Crystal  Space group  System  Theory  Workfunction [eV]
Ca3InO  Pm-3m  (110) surface  r²SCAN  2.5
(21-31)-oriented Pd5Ba surface  P6/mmm, hexagonal  -  r²SCAN  3.9
(0 0 1)-oriented TaHfC2 surface  I4_1/amd, tetragonal  -  r²SCAN  3.4
(10-12)-oriented InTe surface  P6_3/mmc, hexagonal  -  r2SCAN+rVV10  4.4
(11-23)-oriented Hf3O surface  R-3c, rhombohedral  -  r²SCAN  3.9
(1 1 1)-oriented Hf3CN surface  C2/m, monoclinic  -  r²SCAN  3.2
(1 0 1)-oriented SnIn2Cd surface  P4/mmm, tetragonal  -  r²SCAN  3.9
(1 0 2)-oriented Nb2TaHO3 surface  P4/mmm, tetragonal  -  r²SCAN  4.0
(1 0 0)-oriented In2AgCa6 surface  P4_2/mnm, tetragonal  -  r²SCAN  2.5
(1 1 0)-oriented Cr3Li8Si6F6 surface  I4/mmm, tetragonal  -  r²SCAN  3.1
(1 1 0)-oriented CuZrHf surface  P4/nmm, tetragonal  -  r²SCAN  3.9
(1 1 0)-oriented Ga4In2Li surface  Fmmm, orthorhombic  -  r²SCAN  4.1